Computed values

In2AsSb in I-42d, no. 122, P-on-As substitution (PAs), 1 in 8
functional: HSE06
remark: doubtful: it includes the strain energy of another functional's geometry
substitution energy: 0.12 eV

NbVO5 in Pnma, no. 62, Ta-on-vanadium substitution (Ta_{V}), 1 in 4
functional: r2SCAN+D3(BJ)-ATM
substitution energy: -1.19 eV

Li8N2Te in I41md, Se substituting for N, 1 in 8
functional: MS-PBEl
calculated max. energy gap near E_F: 2.541 eV
calculated energy of the lowest unoccupied state relative to the highest occupied state: 0.000 eV

Pd2GeO6 in C2/m, sheet, 1 layer
functional: r2SCAN+D3(BJ)-ATM
heat of formation: -0.82 eV per atom

SrInClBr2 in P21/m, no. 11
functional: PBEsol
heat of formation: -1.72 eV per atom

Np2Pt2In in P4/mbm, (100) surface, 3.8 Å film
functional: r2SCAN+SOC
net magnetic moment μ: 1.65 μB/atom

TaSi2 in P3212, no. 153, Ni-on-Ta substitution (NiTa), 1 in 9
functional: HSE06
near-Fermi-level density of states (DOS, window half-width ≈ 0.4 eV): 0.245 states/eV per atom

Ti5GeSb2 in C2/c, no. 15
functional: r2SCAN
lattice parameter a: 11.63 Å
unit cell dimension b: 10.41 Å
cell parameter along the c axis: 5.175 Å

BaSrTe2 in R3m, no. 160, neutral missing Sr atom (VSr), 28-atom cell, from the pure elements
functional: SevenNet-l3i5 (machine-learned potential)
E_f: 3.95 eV

Hf3Pd2NiGaAl2, (010) surface slab, about 12 Å thick ({10-10} on the underlying hexagonal axes), with Cu for the outermost Pd
functional: HSE06
calculated band-gap energy: 0.00 eV

ilmenite-type CaSnO3, Bi-on-Ca substitution (BiCa), 1 in 8
functional: PBEsol
substitution energy: 5.97 eV

Mg7Pt2Au2 in Imm2
functional: PBEsol
heat of formation: -0.59 eV per atom

Fe5Sb4 in I4/m, no. 87
functional: r2SCAN
net magnetic moment μ: 1.24 μB/atom

MoNiCu2 in P4mm, no. 99, (110) facet, 3.7 Å film
functional: r2SCAN
surface energy γ: 2.18 J/m2

LaTaO4 in Cmc21, no. 36, Pd-on-Ta substitution (PdTa), 12.5% Pd
functional: HSE06
lattice parameter a: 3.898 Å
unit cell dimension b: 14.97 Å
cell parameter along the c axis: 5.585 Å
average distance from the dopant site to its 6 nearest neighbors: 1.974 Å
change in average atomic volume: -0.828 %

Ti2PBi in P63/mmc, C substituting for P, 1 in 8
functional: r2SCAN
lattice parameter a: 3.633 Å
cell parameter along the c axis: 12.94 Å
average distance from the dopant site to its 6 nearest neighbors: 2.187 Å
change in average atomic volume: -1.676 %